Compound	Case	Method	Remark	0/-1 trap level above the valence band edge of amorphous HfO2 [eV]
an O vacancy with Mg in place of Hf beside it near the interface of amorphous HfO2 on amorphous SiO2	0.3 Å into the amorphous HfO2 from interface 1	TASK	one site in one model; a metastable level in HSE06; the glass itself may hold the carrier; the same calculation in HSE06 missed its lab check	4.97